Compound  Space group  System  Theory  Remark  Result
Ga$_4$InP$_2$Sb$_3$  Cm  Pb replacing Ga (next to 1 P and 3 Sb), 1/12 substitution  r²SCAN+SOC  -  density of states within about 0.4 eV of the Fermi level 0.126 states/eV per atom
Ca6MgGa  I4/mmm  -  r²SCAN  -  density of states within about 0.4 eV of the Fermi level 0.788 states/eV per atom
Ga$_3$Sr$_2$  Cmcm  neutral vacancy on the Ga sublattice (site 2 of 3), calculated in a cell of 50 atoms  r²SCAN+SOC  -  density of states within about 0.4 eV of the Fermi level 0.527 states/eV per atom
Cu$_2$CaBaSi$_2$  P$\bar{3}$m1  Al replacing Si, 1/8 substitution  r²SCAN  doubtful  density of states within about 0.4 eV of the Fermi level 0.553 states/eV per atom
Sn$_4$IrLi  Fmmm  -  r²SCAN+SOC  -  density of states within about 0.4 eV of the Fermi level 0.204 states/eV per atom
TaZr$_2$Ge$_2$  P4/mbm  -  r²SCAN+D3(BJ)  -  density of states within about 0.4 eV of the Fermi level 0.437 states/eV per atom
Ni$_2$Mo$_3$W$_3$  P4mm  -  TASK  -  density of states within about 0.4 eV of the Fermi level 0.781 states/eV per atom
SnInAg$_5$  P4/mmm  Ga replacing Sn, 1/4 substitution  r²SCAN+D3(BJ)-ATM  doubtful  density of states within about 0.4 eV of the Fermi level 0.361 states/eV per atom
TiZr$_4$Hf$_3$N$_8$  R$\bar{3}$m  C replacing N (next to 3 Hf and 3 Zr), 1/16 substitution  r²SCAN  -  density of states within about 0.4 eV of the Fermi level 0.327 states/eV per atom
Zn$_{10}$Au$_3$PdMg$_2$  Cm  -  HSE  -  density of states within about 0.4 eV of the Fermi level 0.254 states/eV per atom
RhZn2Ga  P63/mmc  neutral Zn-on-Ga antisite, 32-atom cell  r²SCAN  -  density of states within about 0.4 eV of the Fermi level 0.428 states/eV per atom
NiFe$_2$As  I4/mmm  P replacing As, 1/9 substitution  r²SCAN  -  density of states within about 0.4 eV of the Fermi level 0.413 states/eV per atom; spin polarisation near the Fermi level -16.38 %; net spin moment of the cell 53.38 μB; largest spin moment on one atom 2.881 μB
MoP  P3m1  -  vdW-DF3-opt1  -  density of states within about 0.4 eV of the Fermi level 0.411 states/eV per atom
Nb6FeRh  Pm-3  neutral Nb-on-Rh antisite, 32-atom cell  r²SCAN  -  density of states within about 0.4 eV of the Fermi level 0.804 states/eV per atom
FeV$_{11}$  Immm  -  r²SCAN  -  density of states within about 0.4 eV of the Fermi level 1.315 states/eV per atom
In$_2$Ta$_3$Se$_6$  C2  neutral vacancy on the In sublattice, calculated in a cell of 33 atoms  r²SCAN  -  density of states within about 0.4 eV of the Fermi level 0.377 states/eV per atom